DFT results

We ran r2SCAN on Zr9C2N4 [P-3c1] and found that its mean Bader basin volume (Zr) is 15.7 Å³, its mean Bader basin volume (C) is 15.0 Å³ and its mean Bader basin volume (N) is 12.6 Å³.
When Na5NbS4Cl2 [Amm2] is calculated with r2SCAN+rVV10, the distance to the next valence band is 0.22 eV.